{"compound": "hydroxylated β-Ga2O3(010) surface (5.8 terminal OH nm⁻², 5.8 bridging OH nm⁻²) after substitution of Br for 5.8 OH nm⁻²", "system": "1.37 nm² cell", "method": "r2SCAN+rVV10", "mean Bader charge per added bromine atom bonded to 1 Ga [e]": -0.56, "mean Br-Ga bond length for added Br bonded to 1 Ga [Å]": 2.392}